| Crystal | Symmetry | Case | Theory | Remark | Result |
|---|---|---|---|---|---|
| BiCuOSe | P4/nmm, no. 129 | - | r²SCAN | - | average volume per atom 17 A^3/atom |
| AgBiZnO4 | Imma | holes | HSE06 + SOC | - | thermopower S with 1e+18 carriers/cm³ at 300 K 722 μV/K; thermopower S with 1e+19 carriers/cm³ at 300 K 566 μV/K; thermopower S with 1e+20 carriers/cm³ at 300 K 369 μV/K; thermopower S with 1e+21 carriers/cm³ at 300 K 176 μV/K |
| Zn2SiO5 | Imm2, no. 44 | calculated at 300 K | r²SCAN | - | κL 6.9 W/(m·K); isotopically pure κph 7.0 W/(m·K); phonon thermal conductivity κph in grains of size 100 nm 3.6 W/(m·K); lattice thermal diffusivity αL 3.2 mm²/s; volumetric heat capacity at constant volume 2.15 MJ/(m³ K); anharmonic phonon linewidth as a percentage of phonon frequency (weighted by heat capacity) 2.2 |
| NdRh3C | Pm-3m, no. 221 | conduction-band electrons | r²SCAN + SOC | The undoped crystal's own electrons and holes change the coefficient by 10 μV/K or more up to 10²¹ per cm³ at 300 K, up to 10²¹ at 600 K and up to 10²¹ at 900 K, and the second set's often at heavier doping and lower temperature too. Those values hang on the overlap, and on giving electrons and holes the same relaxation time. r2SCAN can close a real gap. In the DFT code and without spin-orbit coupling, HSE06 gives these bands no gap | thermopower S with 1e+18 carriers/cm³ at 900 K -13 μV/K; thermopower S with 1e+19 carriers/cm³ at 900 K -13 μV/K; thermopower S with 1e+20 carriers/cm³ at 900 K -14 μV/K; thermopower S with 1e+21 carriers/cm³ at 900 K -20 μV/K |
| Cs2GeCl6 | Fm-3m, no. 225 | mobile holes (h⁺) | r²SCAN + SOC | - | thermopower S with 1e+18 carriers/cm³ at 300 K 742 μV/K; thermopower S with 1e+19 carriers/cm³ at 300 K 544 μV/K; thermopower S with 1e+20 carriers/cm³ at 300 K 347 μV/K; thermopower S with 1e+21 carriers/cm³ at 300 K 158 μV/K |
| Nd4N2Se3 | C2/c, no. 15 | - | r²SCAN | - | one-dimensional rms displacement of Nd atoms at 298 K 0.083 Å; one-dimensional rms displacement of N atoms at 298 K 0.085 Å; one-dimensional rms displacement of Se atoms at 298 K 0.096 Å |
| SrCaNF | R3m, no. 160 | - | r²SCAN | - | powder SHG coefficient 18.3 pm/V; max. d_SHG (all polarizations parallel) 27.2 pm/V; Miller δ 0.525 pm/V |
| ZnRuO4 | P2/c | - | r²SCAN | - | total magnetic moment per atom 0.0 μB/atom |
| Sr2VN3 | C2/c, no. 15 | calculated at 300 K | r²SCAN | - | median mean free path of heat-carrying phonons 4.0 nm; v_median of heat-carrying phonons 2.6 km s⁻¹; median lifetime of heat-carrying phonons 2.1 ps |
| YBiO4 | P2_1/c, no. 14 | - | r²SCAN | - | one-dimensional rms displacement of Y atoms at 298 K 0.071 Å; one-dimensional rms displacement of Bi atoms at 298 K 0.060 Å; one-dimensional rms displacement of O atoms at 298 K 0.087 Å |
| FeAl(BO3)2 | R-3, no. 148 | - | r²SCAN+U | - | formation enthalpy -2.6 eV per atom |
| Sr3Bi2Se6 | R-3m | at 300 K | r²SCAN+rVV10 | - | phonon frequency at 50% of cumulative κ_lat (grain size 100 nm) 52 cm⁻¹; phonon frequency at 90% of cumulative κ_lat (grain size 100 nm) 131 cm⁻¹ |
| La2GeI2 | P-3m1 | - | r²SCAN + SOC | The undoped crystal's own electrons and holes change the coefficient by 10 μV/K or more up to 10¹⁹ per cm³ at 600 K and up to 10²⁰ at 900 K, and the second set's often at heavier doping and lower temperature too. Those values, of which some even have their sign reversed, hang on the gap, and on giving electrons and holes the same relaxation time. r2SCAN usually makes a gap too narrow. HSE06 gives these bands a gap of 0.55 eV | intrinsic carrier conc. (T = 300 K) 4.1e+15 cm^-3; intrinsic carrier conc. (T = 600 K) 1.9e+18 cm^-3; intrinsic carrier conc. (T = 900 K) 1.9e+19 cm^-3 |
| LaHBr2 | P63/mmc | - | r²SCAN+rVV10 | - | one-dimensional rms displacement of La atoms at 0 K 0.036 Å; one-dimensional rms displacement of H atoms at 0 K 0.137 Å; one-dimensional rms displacement of Br atoms at 0 K 0.048 Å |
| Sr2CaBN3 | P4/mmm, no. 123 | conduction-band electrons | HSE06 + SOC | - | maximum PF/τ at 900 K with a Seebeck coefficient of at least 100 μV/K in magnitude 13 ×10¹⁰ W/(m K² s) |
| SmCuIn | P-62m, no. 189 | - | r²SCAN | - | ωp 3.5 eV; rms Fermi velocity 0.47 ×10⁶ m/s; ω_log 10 meV; ħω̄_2 12 meV; product λ⟨ω²⟩ of electron-phonon coupling strength and mean-square phonon energy 46 meV²; λ-weighted median phonon energy 10 meV |